{"formula": "bare ruthenium(0001)", "case": "reaction Ru(tmm)(CO)3 → C7H5O3Ru* + H* (by C-H scission; Ru(tmm)(CO)3 = tricarbonyl(trimethylenemethane)ruthenium) at a full inhibitor layer of butylphosphonic acid (bound by BuPO3H2 → PC4H10O3* + ½ H2; 5.7 per nm²), less one molecule per cell,, 1.57 nm² supercell, gas pressure 10 Pa", "xc": "transition-state theory on r2SCAN+rVV10", "remark": "not checked against measurements; the reference layer relaxed to a lower form; the top may be a constrained point on the way into the layer; with estimated vibrations", "log10 of the first-order rate constant for reaction of the adsorbed species, in s⁻¹, at 250 °C": -5.4, "log k_b (base 10, backward reaction, s⁻¹) at 250 °C": 6.0, "log10 of the reactive sticking probability at 250 °C": -19.4}